Computed values

orthorhombic CsCu₂I₃ (space group No. 63)
functional: DFT-PBE
net magnetic moment μ: 0.00 μB per atom

orthorhombic CuTiSnS₄ (space group No. 74)
functional: DFT-r2SCAN
net magnetic moment μ: 0.00 μB per atom

monoclinic CdGa₄Sb₄Te (space group No. 8)
functional: r2SCAN+rVV10
net magnetic moment μ: 0.00 μB per atom

hexagonal K₃BO₃ (space group No. 176)
functional: DFT-PBE
net magnetic moment μ: 0.00 μB per atom

tetragonal (PBr₄)(IBr₂) (space group No. 113)
functional: r2SCAN+D4
net magnetic moment μ: 0.00 μB per atom

NaAlC4 (space group P42/nnm)
functional: DFT-r2SCAN
net magnetic moment μ: 0.00 μB per atom

AuTlSb (space group Pnma)
functional: DFT-r2SCAN
net magnetic moment μ: 0.00 μB per atom

rhombohedral TlAgPdBr₆ (space group No. 146)
functional: r2SCAN+rVV10
net magnetic moment μ: 0.00 μB per atom

Cs3PdAu (space group Pnma)
functional: DFT-PBE
net magnetic moment μ: 0.00 μB per atom

tetragonal Mn₆Fe₃NiGa₂ (space group No. 119)
functional: DFT-r2SCAN
remark: the magnetic order is undecided
net magnetic moment μ: 0.45 μB per atom

hexagonal CsRbTe (space group No. 189)
functional: r2SCAN+rVV10
net magnetic moment μ: 0.00 μB per atom

orthorhombic LiNbN₂ (space group No. 51)
functional: DFT-r2SCAN
net magnetic moment μ: 0.00 μB per atom

KCoO2 (space group P4/nmm)
functional: r2SCAN+U+rVV10
net magnetic moment μ: 0.00 μB per atom

NpGaGe (space group Cc)
functional: DFT-r2SCAN
remark: the magnetic order is undecided
net magnetic moment μ: 1.34 μB per atom

rhombohedral CsBiF₆ (space group No. 148)
functional: PBE0
net magnetic moment μ: 0.00 μB per atom

pseudolyonsite (Cu₃V₂O₈)
functional: DFT-r2SCAN
net magnetic moment μ: 0.00 μB per atom